| crystal | symmetry | theory | distance to the next valence band of its spin [eV] |
|---|---|---|---|
| RaFeBr4 | I4_122, #98 | r2SCAN+U+rVV10 | 0.77 |
| YMgTiS4 | Imma | DFT-r2SCAN | 1.62 |
| NaTlTcBr6 | P-31c | r2SCAN+rVV10 | 0.21 |
| KFe(NO3)(PO4) | P-1, #2 | r2SCAN+U | 0.00 |